Crystal	Case	Theory	Average net Bader charge of 3 aluminum atoms at a distance of 2.4 Å from the defect centre [e]	Average net Bader charge of 3 nitrogen atoms at a distance of 2.5 Å from the defect centre [e]	Average net Bader charge of 5 nitrogen atoms at a distance of 3.9 Å from the defect centre [e]	Average net Bader charge of 3 aluminum atoms at a distance of 3.9 Å from the defect centre [e]	net atomic charge from Bader analysis for one Al atom 4.0 Å from the center of the defect [e]	net atomic charge from Bader analysis for one Al atom 5.9 Å from the center of the defect [e]
wurtzite AlN	carbon-hafnium pair (CN–HfAl), charge state 0	DFT (r2SCAN)	2.37	-2.21	-2.40	2.40	2.40	2.40